Formula, Symmetry, System, Method, Remark, Result, experiment
cubic MoFeCoPb, No. 216, at the lattice parameters of CrFeCoPb, DFT-PBEsol, -, calculated E_gap 0.00 eV, -
tetragonal barium zirconate, No. 140, +3% biaxial (001) strain at constant perpendicular cell length, HSE06+BSE, -, n(589 nm) with excitonic effects 2.244, -
AuInTe2, P1, -, HSE06+D3(BJ), doubtful: this method may have relaxed the cell to another structure than the given one, calculated E_gap 0.41 eV, -
tetragonal TaTiC2, No. 123, -, DFT-r2SCAN, -, calculated E_gap 0.00 eV, -
orthorhombic Hf3TiN4, No. 25, -, r²SCAN+rVV10, -, D(E) averaged from about 0.2 eV below to about 0.2 eV above E_F 0.282 states/eV per atom, -
tetragonal La4Ni2Zn2BC, No. 139, -, DFT-r2SCAN, -, enthalpy of formation -0.26 eV/atom, -
cubic Hg3CdS4, No. 215, -, DFT-PBEsol, -, volume per atom 25.2 Å^3/atom, -
A15 Nb3Ir, -, -, DFT (LDA), -, enthalpy of formation -0.42 eV/atom, -
tetragonal InAlN2, No. 115, at p = 1.5 GPa, GW (G0W0 from PBE), -, calculated E_gap 2.15 eV, "Al0.5In0.5N (alloy, wurtzite, P63mc): optical gap = 2.56 eV (film, sputtered on sapphire, degenerate n-type 10^20-10^21 cm-3, Burstein-Moss shifted)"
trigonal RbKNaRhH6, No. 156, -, DFT-r2SCAN, -, lowest q = 0 optical phonon frequency ν_opt (minus sign if imaginary) 69.79 cm-1; ε_∞ (isotropic average) 2.704; long-wavelength refractive index n_∞ averaged over polarisation directions 1.644; optical birefringence (extraordinary minus ordinary) -0.030, -
orthorhombic Mn3FeNi2Al6, No. 65, -, DFT-r2SCAN, -, calculated E_gap 0.00 eV, -
rhombohedral Mg3ZnSeTe3, No. 160, -, DFT-r2SCAN, -, enthalpy of formation -1.01 eV/atom, -